Computed values

Crystal	System	Theory	Remark	Result
aqueous cleavage of the Si-H bond of Si(OSiH3)2(SiH3)-H (a cluster model of silicon's native oxide) by HF with H3O⁺	3 further explicit waters, etchant at 1 mol/L, its parts already together, associative path	ωB97M-V/SMD//B3LYP-D4	this method missed its lab check	Gibbs energy change ΔG for forming the prereaction complex from the separated reactants at 25 °C 40.0 kJ mol⁻¹; Gibbs free energy of the first transition state (Si-F bond formation and 2 H transfers) relative to the separated reactants at 25 °C 67.0 kJ mol⁻¹; G(adduct intermediate) − G(separated reactants) at 25 °C 60.6 kJ mol⁻¹; ΔG(TS2, Si–H cleavage + H transfer) vs. separated reactants at 25 °C 83.4 kJ mol⁻¹; Gibbs energy ΔG of the post-reactive complex relative to the reactants at infinite separation (25 °C) -83.5 kJ mol⁻¹
HF-assisted oxidation by H2O2 in water of the Ge-Si bond in a Ge(OH)3-SiH3 cluster representing SiGe	3 further explicit waters, etchant at 1 mol/L, its parts already together, multistep oxidation	ωB97M-V/C-PCM//B3LYP-D4	this method missed its lab check	Gibbs energy change ΔG for forming the prereaction complex from the separated reactants at 25 °C 9.6 kJ mol⁻¹; Gibbs free energy of the first transition state (Si-F bond formation and 2 H transfers) relative to the separated reactants at 25 °C 56.5 kJ mol⁻¹; Gibbs free energy of the first intermediate (bond intact) relative to the separated reactants at 25 °C 13.5 kJ mol⁻¹; second-intermediate free energy ΔG measured from the separate reactants at 25 °C (bond ruptured, nothing bound in its place) -1.3 kJ mol⁻¹; Gibbs energy of the third intermediate relative to the separated reactants, with the bond broken and nothing in its place, 25 °C -40.7 kJ mol⁻¹; Gibbs energy of the fourth transition state relative to the separated reactants (Ge-O forms, O-O breaks and 2 H transfers, 25 °C) 48.3 kJ/mol
water-induced Hf–O bond scission in aqueous HfF3-OHf(OH)3 (a molecular model of HfO2)	3 further explicit waters, in pure water, hydrolysis	ωB97M-V/SMD//B3LYP-D4	this method missed its lab check; includes the metal's uptake of water; the metal may hold too few waters; forms with a further bridge, which can be much lower, were left out	Gibbs energy change ΔG for forming the prereaction complex from the separated reactants at 25 °C -142.3 kJ mol⁻¹; activation free energy ΔG‡ for breaking the Hf-O bond at 25 °C (referenced to infinitely separated reactants) -78.5 kJ mol⁻¹; Gibbs energy ΔG of the post-reactive complex relative to the reactants at infinite separation (25 °C) -94.4 kJ mol⁻¹
the aqueous cleavage of the Si-Si bond of Si(SiH3)(OH)2-SiH3 (a cluster model of silicon) by OH⁻	4 further explicit waters, etchant at 1 mol/L, associative path	r²SCAN-D4/SMD//B3LYP-D4	this method missed its lab check	Gibbs energy change ΔG for forming the prereaction complex from the separated reactants at 25 °C -27.4 kJ mol⁻¹; G(TS1) − G(separated reactants) for Si–O formation at 25 °C 31.8 kJ mol⁻¹; G(first intermediate, adduct) − G(separated reactants) at 25 °C 12.9 kJ mol⁻¹; Gibbs energy of the 2nd intermediate with respect to the infinitely separated reactants at 25 °C (bond ruptured, new group attached to the centre) -17.4 kJ mol⁻¹; Gibbs free energy of TS3 (H transfer) relative to the separated reactants at 25 °C -21.9 kJ mol⁻¹; Gibbs energy ΔG of the post-reactive complex relative to the reactants at infinite separation (25 °C) -124.3 kJ mol⁻¹
the aqueous cleavage of the Si-O bond of Si(CH3)F2-OSiH3 (a cluster model of a low-k organosilicate) by water	3 further explicit waters, in pure water, associative path	DLPNO-CCSD(T)/CBS//B3LYP-D4 plus ωB97M-V/SMD solvation	this method missed its lab check	Gibbs energy change ΔG for forming the prereaction complex from the separated reactants at 25 °C 25.6 kJ mol⁻¹; G(TS1) − G(separated reactants) for Si–O formation at 25 °C 50.1 kJ mol⁻¹; G(adduct intermediate) − G(separated reactants) at 25 °C 48.8 kJ mol⁻¹; free energy of the second transition state (Si–O bond breaking and 3 hydrogen transfers) with respect to the isolated reactants at 25 °C 86.1 kJ mol⁻¹; Gibbs energy ΔG of the post-reactive complex relative to the reactants at infinite separation (25 °C) 34.1 kJ mol⁻¹
the aqueous cleavage of the Si-Ge bond of Si(OH)2-Ge on an edge of a ten-atom cage cut from silicon and capped with H, as on a (100) face, with Si elsewhere (a cluster model of SiGe) by water	3 further explicit waters, in pure water, associative path	LC-ωPBE-D3(BJ)/SMD//B3LYP-D4	this method missed its lab check	Gibbs energy change ΔG for forming the prereaction complex from the separated reactants at 25 °C 8.3 kJ mol⁻¹; G(TS1) − G(separated reactants) for Si–O formation at 25 °C 53.6 kJ mol⁻¹; G(first intermediate, adduct) − G(separated reactants) at 25 °C 51.2 kJ mol⁻¹; Gibbs free energy ΔG at 25 °C of the second transition state, in which the Si–Ge bond breaks and H is transferred, referenced to infinitely separated reactants 68.0 kJ mol⁻¹; Gibbs energy of the 2nd intermediate with respect to the infinitely separated reactants at 25 °C (bond ruptured, new group attached to the centre) 65.5 kJ mol⁻¹; ΔG‡ of TS3 (step with 2 H transfers) with respect to the separated reactants at 25 °C 61.5 kJ mol⁻¹
the aqueous cleavage of the Si-H bond of SiH(NH2)2-H (a cluster model of hydrogen-rich nitride or polysilazane) by OH⁻	3 further explicit waters, etchant at 1 mol/L, associative path	ωB97M-V/SMD//B3LYP-D4	this method missed its lab check	Gibbs energy change ΔG for forming the prereaction complex from the separated reactants at 25 °C 33.7 kJ mol⁻¹; ΔG_TS1 referenced to the separate reactants (Si–O bond making and H transfer, T = 25 °C) 58.1 kJ mol⁻¹; G(first intermediate, adduct) − G(separated reactants) at 25 °C 24.5 kJ mol⁻¹; free energy of the second transition state (Si–H bond breaking) relative to the isolated reactants at 25 °C 50.8 kJ mol⁻¹; Gibbs energy of the 2nd intermediate with respect to the infinitely separated reactants at 25 °C (bond ruptured, new group attached to the centre) 12.7 kJ mol⁻¹; Gibbs free energy of TS3 (H transfer) relative to the separated reactants at 25 °C 21.3 kJ mol⁻¹
reaction of the SiGe model cluster SiH3-GeH3 with OH⁻ and N(CH3)4⁺ in water that breaks the Si–Ge bond	3 further explicit waters, etchant at 1 mol/L, its parts already together, associative path	r²SCAN-D4/SMD//B3LYP-D4	this method missed its lab check	Gibbs energy change ΔG for forming the prereaction complex from the separated reactants at 25 °C 26.8 kJ mol⁻¹; G(TS1) − G(separated reactants) for Si–O formation at 25 °C 47.4 kJ mol⁻¹; G(first intermediate, adduct) − G(separated reactants) at 25 °C 18.5 kJ mol⁻¹; Gibbs energy of the 2nd intermediate with respect to the infinitely separated reactants at 25 °C (bond ruptured, new group attached to the centre) 5.6 kJ mol⁻¹; Gibbs free energy of TS3 (H transfer) relative to the separated reactants at 25 °C 3.5 kJ mol⁻¹; Gibbs energy ΔG of the post-reactive complex relative to the reactants at infinite separation (25 °C) -60.7 kJ mol⁻¹